Computed values

non-crystalline SiO2 with F, in reconstructed form, one impact of a neutral 25 eV F atom, incident along the normal, on a line that passes 0.56 Å from F 1.4 Å below the top and 0.92 Å from Si 2.3 Å below the top, slab at 0 K, at the moment of the greatest force on the projectile; r²SCAN (remark: not checked against measurements; one trajectory, not a mean; a learned potential made the glass); potential energy with respect to the substrate at rest and the projectile at infinite separation: 10.37 eV